Calculated properties

OsRbOCl4 in #12 by HSE06 → calculated E_g^dir 1.50 eV
spinel Co2MgO4 by HSE06 → calculated E_g^dir 4.16 eV, bandgap calculated with spin–orbit coupling (SOC) 4.15 eV